DFT results

1. glassy SrTiO₃, reaction Ti-O + H2 → Ti-H + H-O of one molecule with one Ti-O bond, at one 1.98 Å bond picked for a low transition state, with the attacked Ti bonded to 5 O, and the leaving O to 3 Ti and 1 Sr at angles of 96°, 107° and 156° to the bond, in the product: r2SCAN+rVV10 (remark: a learned potential made the glass; other bonds change too; reducing the cations instead may be far more favourable; the attacked bond doesn't fully break) atoms-in-molecules (AIM) charge on the Ti undergoing attack 2.21 e, Bader charge of the leaving oxygen -1.32 e, Bader charge of the molecule's attacking hydrogen -0.67 e, Bader charge on the transferred H atom 0.62 e
2. glassy TiSi₂O₆, reaction Ti-O + NH3 → Ti-NH2 + H-O of one molecule with one Ti-O bond, at one 2.18 Å bond picked for a low product, with the attacked Ti bonded to 6 O, and the leaving O to 3 Ti at angles of 92° and 98° to the bond, before the molecule comes: r2SCAN+rVV10 (remark: a learned potential made the glass) atoms-in-molecules (AIM) charge on the Ti undergoing attack 2.30 e, Bader charge of the leaving oxygen -1.17 e